DFT results

protolytic cleavage of a ligand from RuF5 by (CH3)3CNH2 yielding Ru((CH3)3CNH)F4 and HF in the gas phase by ωB97X-D3(BJ) -> Ru-N distance (new bond in the first product) 1.75 Å, Ru-N Mayer bond order (new bond in the first product) 1.50, Hirshfeld charge on the Ru in the first product 0.84 e, H-F distance (new bond in the second product) 0.93 Å, H-F Mayer bond order (new bond in the second product) 0.97